{"formula": "SbGa2NAs2", "sg": "Imm2", "xc": "hybrid DFT (HSE06)", "calculated E_gap [eV]": 0.00}
{"formula": "Mg₃Pb₄S₃Se₄", "sg": "R3m, no. 160", "xc": "SevenNet-0 (machine-learned potential)", "E_form [eV per atom]": -0.84}
{"formula": "CoNi₅Cu₄", "sg": "P4/mmm, no. 123", "case": "ε_[100] = -0.8%, uniaxial", "xc": "CHGNet 0.3.0 (machine-learned potential)", "volume [Å³/atom]": 11.1}
{"formula": "V₃Cr₃Ge₂", "sg": "R32, no. 155", "case": "ε_biax = -0.8% in the (0001) plane", "xc": "DFT-PBEsol", "near-Fermi-level density of states (DOS, window half-width ≈ 0.2 eV) [states/eV per atom]": 0.476, "elastic strain energy [meV/atom]": 2.123, "average in-plane stress (tensile positive) [GPa]": -3.541}
{"formula": "La₂RhPdB₂N₂", "sg": "C222, no. 21", "xc": "r²SCAN+D3(BJ)-ATM", "volume [Å³/atom]": 14.1}
{"formula": "Hg₃Zn₅S₆Se₂", "sg": "P3m1, no. 156", "xc": "MACE-MPA-0 (machine-learned potential)", "volume [Å³/atom]": 23.4}
{"formula": "C₂H₆Cl₅TaTe", "sg": "Cmc2₁, no. 36", "case": "shear strain of +5.4% between the [010] and [001] directions", "xc": "vdW-DF3-opt2", "calculated E_gap [eV]": 1.84}
{"formula": "Sc4CdCu2Zn", "sg": "R-3m", "case": "-0.75% biaxial strain in the (0001) plane", "xc": "DFT (r2SCAN)", "ε_⊥ (normal to the (0001) plane) [%]": 0.456}
{"formula": "SnPb₄Se₅", "sg": "R3̄m, no. 166", "case": "ε_[11̄00] = +1.2%, uniaxial", "xc": "DFT (r2SCAN)", "calculated E_gap [eV]": 0.31}
{"formula": "PbMgSeTe", "sg": "P4mm, no. 99", "xc": "PET-OMat-S (machine-learned potential)", "volume [Å³/atom]": 29.6}
{"formula": "Sr₆In₂O", "sg": "Fm3̄m, no. 225", "xc": "MACE-MPA-0 (machine-learned potential)", "G_Hill [GPa]": 15.28, "polycrystalline Young's modulus (Hill) [GPa]": 38.01, "C11 [GPa]": 37.03, "C12 [GPa]": 18.59, "C44 [GPa]": 21.43, "Hill-averaged Poisson ratio": 0.244}
{"formula": "RhCu2Al3", "sg": "P-3m1", "xc": "PET-OMat-S (machine-learned potential)", "remark": "without LO-TO splitting", "top zone-centre optical mode [1/cm]": 308}